Simulation summary

Formula, Space group, System, Functional, Result
ferroelectric SrBi₂Ta₂O₉, -, W_Sr, r2SCAN meta-GGA, "shortest W–O bond length, q = +4 1.73 Å; displacement of W from the lattice site in charge state +4 0.71 Å; shortest W–O bond length, q = +3 1.73 Å; displacement of W from the lattice site in charge state +3 0.66 Å; shortest W–O bond length, q = +2 2.02 Å; displacement of W from the lattice site in charge state +2 0.94 Å"
monoclinic HfO₂, "P2₁/c, #14", Wᵢ, HSE06 hybrid DFT, "shortest W–O bond length, q = -1 2.11 Å; shortest W–O bond length, q = -2 2.12 Å"